DFT results

Q: What does r2SCAN+rVV10//rev-vdW-DF2 give for the elementary step (CH3)3CNH2(ads) → (CH3)3CNH(ads) + H(ads) on Mo(110) at a toluene precoverage of 1.1 nm⁻² (surface cell area 1.75 nm²) (remark: the same calculation in rev-vdW-DF2 missed its lab check on clean surfaces' barriers; any barrier to entering the layer is left out)?
A: The saddle-point energy with respect to the gaseous reactant is -0.68 eV.

Q: What does rev-vdW-DF2 give for the reaction H2O* → OH* + H* on Ir(211) precovered with 1.6 (MeCp) per nm² (1.82 nm² cell) (remark: this method missed its lab check on clean surfaces' barriers; any barrier to entering the layer is left out)?
A: The saddle-point energy with respect to the gaseous reactant is -0.08 eV.